DFT results

As vacancy in the interface region of Al2O3 on As-terminated GaAs(001), interface 1, upper (001) surface of GaAs, As-terminated, adjoining Al2O3: site 0.7 Å within GaAs, bonded to 2 Al + 2 Ga; r²SCAN (remark: one site in one model; includes a wider rearrangement of the stack; the defect moves or rebonds away from this site; the carrier is trapped on other atoms nearby; the same calculation in HSE06 missed its lab check); effective U for charge state -1 1.12 eV; effective U for charge state -2 -0.50 eV
aqueous reaction SiF3-CH3 + H2O (Si–C cleavage, low-k organosilicate cluster model), associative path, 1 extra explicit water, pure water; ωB97M-V/SMD//B3LYP-D4 (remark: this method missed its lab check); ΔE_elec of the intermediate (adduct) vs. separated reactants -13.7 kJ mol⁻¹; electronic energy of TS2 (Si–C bond cleavage and 2 H transfers) relative to separated reactants 119.9 kJ mol⁻¹
a bilayer of α-In2Se3-type Ga2Te3 (fourfold side up) on α-In2Se3-type Ga2Te3 (fourfold side down) in AbBcA BcAaB stacking, sites lettered from the bottom, anions in capitals; optB86b-vdW (remark: not checked against measurements; rough, as the gap is nearly or fully closed; a layer's own planes slip at some shifts, so it may keep its form only by symmetry); VBM relative to the vacuum level above -4.454 eV; CBM vs. vacuum (top surface) -4.459 eV
amorphous In-Ga-Zn oxide (In:Ga:Zn = 1:3:2), Ga atom (bonded to 4 O; 3.48 Å from the defect) at interstitial H (charge -1; as H on metal; nearest metals In at 1.8 Å, In at 2.3 Å, Ga at 2.4 Å, Ga at 2.7 Å and Ga at 3.1 Å); r²SCAN (remark: such values missed their lab check; a learned potential made the glass; usually not the lowest form at this charge; includes a lasting rearrangement of the glass); ⁷¹Ga C_Q -12.4 MHz; EFG tensor asymmetry 0.49
alpha-germanium, oxygen interstitial paired with gallium at a substitutional site, at the measured lattice, charge -1, atom: O with 2 Ge at 1.79 to 1.81 Å, part of the defect; r2SCAN ΔSCF (remark: such values missed their lab check; one k-point can split like atoms by about 0.3 eV); O 1s binding energy minus that of interstitial oxygen in charge state 0 -0.31 eV; O 1s initial-state CLS vs. O_i (q = 0) -0.26 eV; final-state contribution to the O 1s core-level shift relative to interstitial O in charge state 0 -0.05 eV
an SnS-type monolayer of Sn2STe (Sn and S above, Sn and Te below), uniform polarization reversal at fixed lattice, at the transition state; r2SCAN+rVV10 (remark: not checked against measurements); d_min(Sn–S) for Sn with CN = 5 2.54 angstrom; max d(Sn-S) for CN(Sn) = 5 3.56 angstrom; d_min(Sn–Te) for Sn with CN = 5 2.88 angstrom; max d(Sn-Te) for CN(Sn) = 5 3.21 angstrom
polar orthorhombic ZrO2 (space group 29) with cation-site Sc at 12.5% and compensating O vacancies on 3.12% of the O sublattice, (001)-oriented film at 0% epitaxial strain, biaxial, one Zr28Sc4O62 special quasirandom structure, uniform switching through the t-phase; r²SCAN (remark: not checked against measurements); polarization reversal barrier 14.5 meV per formula unit; energy of the switched state relative to the initial state, with the dopant sites unchanged 5.8 meV per formula unit; spontaneous polarization Ps (half the switched charge along c) 39.4 μC/cm²
C dangling bond (backed by three Si) with added OH near the interface of Al2O3 on 4H-SiC(0001), 1.1 Å deep in 4H-SiC, interface 2, C-face (000-1) 4H-SiC/Al2O3; HSE (remark: one site in one model; the site was built around H, so may be tight; a lower structure may be missing; the passivant also bonds to other atoms; its depth differs with its charge; not checked against measurements); Eb (positive if bound) relative to an isolated OH radical at fixed charge 0 2.75 eV; binding energy (positive if bound) relative to a free OH radical (Fermi level at mid-gap of 4H-SiC) 2.44 eV; binding energy (positive if bound) relative to a free OH radical (Fermi level at the CBM of 4H-SiC) 0.88 eV
4H-SiC(0001) slab whose top Si atoms each carry one OH, ordered monolayer of the aminosilane C16H21NSi (O-H* + R-SiMe2(NMe2) → O-SiMe2R* + HNMe2, R = biphenyl-4-yl), 2.04 molecules/nm², 1 per cell; r2SCAN+rVV10 on rev-vdW-DF2 geometries (remark: this kind of calculation missed its lab check; on the hexagonally stacked one of this polytype's two terraces; such changes were mostly too negative; the uncoated slab has two close forms, which differ in work function; the reference surface relaxed to a lower form); work function shift ΔΦ on coating (vacuum-level step, excluding band bending) -0.46 eV
bare (100) face of MgO, Sn atom (bonded to 4 N, and to O of the surface) of intact adsorbed Sn(NMe2)4, adsorption density 0.71 nm⁻²; HSE06 ΔSCF on r2SCAN+rVV10 geometries (remark: its lab check passed, but had no case like this; its calibration, in a metal, may not carry over); EB(Sn 3d5/2) (adsorbate-free surface E_vac = 0, calibrated to one experimental line) 491.08 eV
O vacancy near the SiO2/GaN interface, polar faces of GaN, 1.1 Å into the amorphous SiO2 from interface 2, the N face, (000-1), of GaN against SiO2, total charge 0, reaction: Si-Si + H2 → Si-H + H-Si; HISS (remark: one path at one site in one model; not checked against measurements); activation energy of the forward reaction 2.68 eV; activation energy of the reverse reaction 2.09 eV; reaction energy 0.59 eV
orthorhombic Hf0.5Zr0.5O2(100) on amorphous SiO2, O atom (bonded to 1 Si at 1.60 Å and 1 Hf at 2.03 Å with an angle of 100°; 4.4 Å from the defect's centre; 0.7 Å into the amorphous SiO2 from the interface) at an O vacancy (charge 0; 0.6 Å into the amorphous SiO2 from the interface) in a stack; r2SCAN ΔSCF on HSE06 geometries (remark: atoms' shifts narrowly missed their lab check; one small model of the interface; the alloy is an ordered stand-in; includes a wider rearrangement of the stack; includes this model's interface dipole); ΔEB(O 1s) relative to the mean defect-free o-Hf0.5Zr0.5O2 line -0.26 eV
Ta at an Pd site in a-Pd80Si20, mean across local environments, one per site; RPBE on r2SCAN geometries (remark: not checked against measurements; a learned potential made the glass); ΔE_sub, reference: bulk Ta, bulk Pd -0.04 eV
amorphous In-Ga-Zn oxide (In:Ga:Zn = 4:1:1), O atom (neighbours In at 2.17 Å (which has 6 O), In at 2.19 Å (6 O), In at 2.35 Å (6 O), In at 2.40 Å (5 O); 3.86 Å from the defect) at an O vacancy (charge 0; the missing O was bonded to 4 In; nearest metals In at 1.8 Å, In at 2.0 Å, In at 2.4 Å, In at 2.7 Å and In at 3.6 Å); r2SCAN with half a core hole (remark: such values missed their lab check; a learned potential made the glass; it may ionize in a larger cell); O K-edge absorption onset shift relative to the same atom without the defect -0.01 eV; O K-edge absorption centroid shift relative to the same atom without the defect -0.31 eV
rutile TiO2 (P42/mnm), Mo on Ti's site, net spin 0 μB at charge +2 and 1 μB at charge +1; HSE (remark: depends on the cell's size; such values missed their lab check); ΔE_rel at q = +2, initial geometry q = +1 1.09 eV; HR factor, q = +2, starting at the q = +1 geometry 27; effective phonon energy ħΩ in charge state +2, along the +2/+1 configuration coordinate 34 meV; ΔE_rel at q = +1, initial geometry q = +2 1.08 eV; HR factor, q = +1, starting at the q = +2 geometry 32; effective phonon energy ħΩ in charge state +1, along the +2/+1 configuration coordinate 28 meV
amorphous In-Ga oxide (In:Ga = 1:1), In atom (bonded to 5 O at 2.04 to 2.25 Å), defect-free, quenched sample 8; LAK on r2SCAN geometries (remark: such values missed their lab check, which had only other elements; a learned potential made the glass); ¹¹⁵In C_Q 372 MHz